First-principles data

With r²SCAN, we obtain for orthorhombic BaSr₃SbBr₅ [Imm2, orthorhombic] (-0.8% biaxial strain parallel to (010)) a longest distance from Sb to its first shell of neighbours of 3.410 Å and a strain normal to the (010) plane of 0.529 %.
With r²SCAN, we obtain for AgSbS [C2/m] (at 6 GPa) a longest distance from Sb to its first shell of neighbours of 2.484 Å and a change in volume of -13.12 %.
Calculations on monoclinic In₄Sb₃P [Cm, monoclinic] (uniaxial strain ∥ [001]: +2%) with r²SCAN yield a longest distance from Sb to its first shell of neighbours of 2.888 Å and a mean transverse strain of -0.522 %.
With r²SCAN, we obtain for orthorhombic tantalum niobium antimonide (TaNb₂Sb₃) [Imm2, orthorhombic] a longest distance from Sb to its first shell of neighbours of 2.813 Å.
Calculations on orthorhombic InAlPSb [Pmm2, orthorhombic] (pressurized to 1.5 GPa) with r²SCAN yield a longest distance from Sb to its first shell of neighbours of 2.750 Å and a change in volume of -2.284 %.
With HSE06, we obtain for SrCaCdAsSb [Cmc21] (+2% uniaxial strain along [100]) a longest distance from Sb to its first shell of neighbours of 3.411 Å and a mean transverse strain of -0.649 %.
With r²SCAN, we obtain for orthorhombic barium calcium beryllium antimonide (BaCaBeSb₂) [Cmc2₁, orthorhombic] (+0.8% biaxial strain parallel to (100)) a longest distance from Sb to its first shell of neighbours of 2.716 Å and a strain normal to the (100) plane of -0.514 %.
With r²SCAN, we obtain for monoclinic indium gold antimonide (InAu₂Sb) [Pm, monoclinic] (uniaxial strain ∥ [010]: -1.5%) a longest distance from Sb to its first shell of neighbours of 2.904 Å and a mean transverse strain of 0.616 %.
With HSE06, we obtain for orthorhombic In₄GaP₄Sb [Imm2, orthorhombic] (pressurized to 6 GPa) a longest distance from Sb to its first shell of neighbours of 2.690 Å and a change in volume of -7.421 %.
With r²SCAN, we obtain for monoclinic Ir₂SbAsSe₂ [P2₁, monoclinic] (uniaxial strain ∥ [001]: -2.25%) a longest distance from Sb to its first shell of neighbours of 2.576 Å and a mean transverse strain of 0.436 %.
Calculations on Zn2Ge2P3Sb [C2] (-2.4% uniaxial strain along [010]) with HSE06 yield a longest distance from Sb to its first shell of neighbours of 2.592 Å and a mean transverse strain of 0.755 %.
With r²SCAN, we obtain for orthorhombic GaAlAsSb [Pmm2, orthorhombic] (-1.6% biaxial strain parallel to (001)) a longest distance from Sb to its first shell of neighbours of 2.624 Å and a strain normal to the (001) plane of 1.408 %.
With r²SCAN, we obtain for orthorhombic Al₂AsSb [Pmn2₁, orthorhombic] (pressurized to 1.5 GPa) a longest distance from Sb to its first shell of neighbours of 2.644 Å and a change in volume of -2.208 %.
Calculations on orthorhombic strontium magnesium antimonide (Sr₂MgSb₂) [Cmc2₁, orthorhombic] (uniaxial strain ∥ [001]: -2.4%) with HSE06 yield a longest distance from Sb to its first shell of neighbours of 3.467 Å and a mean transverse strain of 0.610 %.